With ωB97M-V//r2SCAN+rVV10, we obtain for the etch reaction SrF2(s) + HI(g) → SrFI(g) + HF(g) of SrF2 (bulk) (Fm-3m) (remark: only r2SCAN+rVV10 has a lab check's verdict) an overall reaction energy, normalised to the number of atoms removed of 4.12 eV.

With r2SCAN with semicore states, we obtain for an O atom (bonded to 3 Ga at 1.86 to 2.13 Å) in amorphous In-Ga oxide (In:Ga = 1:5) (defect-free, quenched sample 3) (remark: such values missed their lab check; a learned potential made the glass) a ¹⁷O C_Q of 5.74 MHz.

With r2SCAN, we obtain for a Zn atom (bonded to 4 O; 3.69 Å from the defect) at an O vacancy holding one H (charge +1; as H on metal; the missing O was bonded to 1 In and 3 Zn; nearest metals Zn at 1.7 Å, Zn at 2.2 Å, In at 2.2 Å, Zn at 2.5 Å and Zn at 3.2 Å) in In-Zn-O in the amorphous phase (In:Zn at. ratio 1:3) (remark: such values missed their lab check; a learned potential made the glass) a C_Q(⁶⁷Zn) of 17.8 MHz and an EFG asymmetry parameter η of 0.39.

With HSE06 ΔSCF on r2SCAN geometries, we obtain for Sn on Hf's site next to Zr on Hf's site in monoclinic HfO2 (P21/c) (charge -2, atom: Zr with 7 O at 1.98 to 2.28 Å, part of the defect) (remark: such values missed their lab check, which had only other elements) a Zr 3d binding energy minus that of zirconium substituting for hafnium in charge state 0 of -0.90 eV.

Calculations on gaseous BBr3(NHMe2)⁺ (doublet, cation of: tribromo(dimethylamine)boron) with ωB97X-D3(BJ) yield a maximum Hirshfeld atomic spin population for Br of 0.49 and a Hirshfeld spin population on the dimethylamine ligand of 0.01.

Calculations on an N vacancy near the interface of Si2N2O on Si(001) (2.4 Å into the amorphous Si2N2O from interface 1, at a site bonded to 3 Si) with TASK (remark: one site in one model; the defect moves or rebonds away from this site; the same calculation in HSE06 missed its lab check) yield a U_eff = E(q+1) + E(q−1) − 2E(q) at q = 0 of -0.81 eV.

With rev-vdW-DF2, we obtain for CH3CH2I* → C2H5* + I* on Mo(110) precovered with 2.9 (CH3)3CN/nm² (1.75 nm² cell) (remark: this method missed its lab check on clean surfaces' barriers; any barrier to entering the layer is left out) an ETS − E(gas-phase reactant) of -0.67 eV.

Calculations on interstitial Cr in 2H-MoSe2 (P63/mmc) with DD-RSH-CAM (remark: a lower state may be missing; a less sure level; less sure for a partly filled d or f shell; this method missed its lab check) yield a (+2/+1) CTL above the VBM of 0.38 eV and a (+2/+1) CTL below the CBM of 1.00 eV.

With optB88-vdW on rev-vdW-DF2 geometries, we obtain for an ordered monolayer of the alkyne C6H10 (C-H* + R-C≡CH → C-CH=CHR*, R = butyl) on diamond(111) with each outermost C atom bearing one H (5.21 molecules per nm², 2 per cell) (remark: this kind of calculation missed its lab check; such changes were mostly too negative) a work function shift ΔΦ on coating (vacuum-level step, excluding band bending) of -0.42 eV.

Calculations on the reaction 1/2 O2(g) → O(surface) on reconstructed clean C54-TiSi2(001) after adsorption of 0.6 O per nm² (1.57 nm² cell) with r2SCAN+rVV10 (remark: not checked against measurements; a rebuilt layer, which a real surface needn't reach) yield an avg. reaction energy, zero to current coverage of -4.59 eV.

With RPBE, we obtain for cubic AlAs (F-43m, cubic) (under a constant hydrostatic pressure of 8 GPa, in tension along [100], other stresses relaxed, stress and strain counted from the hydrostatic state) (remark: not checked against measurements; in r2SCAN an instability sets in before the peak) an ideal strength in tension (first peak of the true stress vs. strain curve) of 25.7 GPa and an engineering tensile strain at peak stress of 28.9 %.

Calculations on an O atom (bonded to 1 H at 1.00 Å and 2 Al at 1.76 to 1.80 Å; bonded to the added H; 1.2 Å into the amorphous Al2O3 from the interface) at an O vacancy with added H (charge +3; 1.6 Å into the amorphous Al2O3 from the interface) in a stack of amorphous Al2O3 on β-Ga2O3(-201) with PBEsol ΔSCF on HSE06 geometries (remark: atoms' shifts narrowly missed their lab check; one small model of the interface; the glass has partly ordered; includes a wider rearrangement of the stack; atoms move off their sites; the passivant doesn't stay bonded at the defect; includes this model's interface dipole) yield an O 1s CLS vs. the mean O 1s line in pristine β-Ga2O3 of 2.47 eV, an initial-state part of the O 1s shift (relative to the mean line inside the β-Ga2O3 without the defect) of 1.06 eV and a final-state (screening) part of the O 1s shift (relative to the mean line inside the β-Ga2O3 without the defect) of 1.41 eV.

Calculations on magnesium diffusion via vacancies in cubic RhAl (Pm-3m, cubic) (on Al's site, paired with a vacancy of Al) with optB86b-vdW on r2SCAN geometries (remark: the same calculation in r2SCAN missed its lab check) yield a Q at fixed vacancy concentration of 2.11 eV.

Calculations on an O atom (bonded to 4 Zn; 1.71 Å from the defect) at interstitial H (charge -1; as a hydroxyl; nearest metals Zn at 2.4 Å, Zn at 2.4 Å, Zn at 2.4 Å, Zn at 2.6 Å and Zn at 2.7 Å) in In-Zn-O in the amorphous phase (In:Zn at. ratio 1:5) with r2SCAN (remark: such values missed their lab check; a learned potential made the glass; metals trap two of the electrons, and in HSE06 such forms are almost never as stable as charge +1; includes a lasting rearrangement of the glass) yield a ¹⁷O C_Q of 3.98 MHz and an EFG asymmetry parameter η of 0.73.

With ωB97X-D3(BJ), we obtain for the bimolecular gas-phase exchange GeH2(CH3)2 + Al(CH3)3 → GeH(CH3)3 + AlH(CH3)2 an entropy change from separated reactants to the transition state on the singlet potential energy surface at 298 K and 1 bar of -182.0 J/(mol K) and a ZPE(TS) − ΣZPE(isolated reactants) for the singlet path of 9.1 kJ mol⁻¹.

Calculations on the point defect Si_S in cubic ordered ZnSe0.25S0.75 (P-43m, cubic) (an ordered alloy) with r2SCAN with HSE06 band edges (remark: a further charge may be stable) yield a most positive thermodynamically stable charge state of 4 e and a minimum stable charge q_min of -2 e.